DFT-PBEsol predicts that Pb_Ir in Ca5Ir3O12 (space group P-62m, #189) (1 in 6) has a density of states within about 0.4 eV of the Fermi level of 0.538 states/eV per atom.